{"formula": "Ta5Pd2", "sg": "I4/mmm", "xc": "PBEsol+SOC", "mean density of states in a window of roughly ±0.2 eV centred on E_F [states/eV per atom]": 0.865}
{"formula": "Ti5WAu2", "sg": "P-4m2", "xc": "mBEEF", "mean density of states in a window of roughly ±0.2 eV centred on E_F [states/eV per atom]": 0.721}
{"formula": "Hf₂ZrRh", "sg": "P4/mmm", "case": "uniaxial [110] strain of +1.6%", "xc": "DFT-HSE06", "mean density of states in a window of roughly ±0.2 eV centred on E_F [states/eV per atom]": 0.702, "Fermi-surface average of v_F [10⁵ m/s]": 4.192, "E(ε) − E(0) [meV per atom]": 2.607, "uniaxial stress σ (positive in tension) [GPa]": 2.518}
{"formula": "TiGe", "sg": "Immm", "xc": "DFT-PBEsol", "mean density of states in a window of roughly ±0.2 eV centred on E_F [states/eV per atom]": 0.795}